Computed values

compound & symmetry & case & functional & remark & result & observed \\
\hline
monoclinic In$_{2}$GaAlN$_{4}$ (indium gallium aluminum nitride) & #8 & - & GLLB-SC & - & conduction-band effective mass 0.14 m_e & - \\
orthorhombic Ti-Ta-Co compound TiTaCo$_{2}$ & #25 & - & SevenNet-0 (machine-learned potential) & - & volume 14 Å³/atom & - \\
orthorhombic Mn-Fe-Pt-Ni compound Mn$_{2}$FePtNi$_{12}$ & #47 & - & PBEsol & - & density of electronic states g(E) within roughly 0.4 eV on either side of the Fermi level 1.135 states/eV per atom; degree of spin polarisation around E$_{F}$ -25.74 %; largest single-site spin moment (m$_{max}$) 3.202 μ_B & - \\
Ag5CuSn2 & Pm & - & r2SCAN & - & density of electronic states g(E) within roughly 0.2 eV on either side of the Fermi level 0.260 states/eV per atom & - \\
tetragonal SnSiC$_{2}$ & #115 & - & PBE+D3 & - & volume 13 Å³/atom & - \\
trigonal In$_{2}$GaP$_{2}$As & #156 & - & SevenNet-0 (machine-learned potential) & - & enthalpy of formation -0.2 eV atom⁻¹ & - \\
Al4O5 & Cmcm & at 7.5 GPa & HSE06@PBE & - & computed band gap 1.6 eV & - \\
tetragonal W$_{3}$MoO$_{12}$ (tungsten molybdenum oxide) & #99 & under biaxial strain of +1% in the (001) plane & PBEsol & - & computed band gap 0.1 eV & - \\
tetragonal Ta-Nb-Ir compound TaNbIr$_{2}$ & #123 & under biaxial strain of +1.6% in the (001) plane & PBEsol & - & volume 16 Å³/atom & - \\
Hf2ZrNbO8 & P-4m2 & - & r²SCAN+rVV10 & doubtful & density of electronic states g(E) within roughly 0.4 eV on either side of the Fermi level 0.259 states/eV per atom & - \\
bcc molybdenum & - & - & PBEsol & - & B$_{0}$ 282 GPa & bulk modulus = 261 GPa (bcc) \\
rhombohedral ScRuFe$_{2}$O$_{6}$ (scandium ruthenium iron oxide) & #146 & - & PET-OMat-S (machine-learned potential) & - & second-order elastic constant C$_{44}$ 74.64 GPa & - \\
rhombohedral BaPbOS & #160 & uniaxial strain ∥ [0001]: +2%, transverse dimensions constant & PBE & - & E$_{strained}$ − E$_{unstrained}$ 1.892 meV/atom; uniaxial stress (tension positive) 1.325 GPa & - \\
Ru6AgNi & P-6m2 & - & MACE-MPA-0 (machine-learned potential) & without LO-TO splitting & ω$_{max}$(Γ) 232 cm^-1 & - \\
tetragonal RbAgO (rubidium silver oxide) & #139 & lattice parameters set to CsAgO values & PBEsol & doubtful & hole conductivity effective mass (directional harmonic mean) 4.118 m_e & - \\
monoclinic ZrMoWTiO$_{8}$ & #6 & - & AM05 & - & density of electronic states g(E) within roughly 0.4 eV on either side of the Fermi level 0.520 states/eV per atom; degree of spin polarisation around E$_{F}$ 11.71 % & - \\